Calculated properties

Al-substituted 4H-SiC (P63mc, 2.78% of C atoms replaced, dopant density 1.3×10²¹ cm⁻³), ordered array of neutral impurities on quasi-cubic (k) sites, 4 nearest-neighbor Si, pure host's r2SCAN lattice, local symmetry 3m, spin-orbit coupling neglected by LAK on r2SCAN geometries (remark: not checked against measurements; another form is close in energy, and other methods may prefer it) → shift on doping of the lowest level into which the valence band edge splits (majority spin) -0.174 eV, spectral weight of the lowest level into which the valence band edge splits (majority spin) 78 %, shift on doping of the second-lowest level into which the valence band edge splits (majority spin) 1.392 eV, spectral weight of the second-lowest level into which the valence band edge splits (majority spin) 15 %